First-principles data

When LiAuS2(100) surface in C2/m, no. 12 (thickness t = 16.8 Å) is calculated with r²SCAN (remark: doubtful: two programs disagree under PBEsol), the calculated bandgap is 0.59 eV.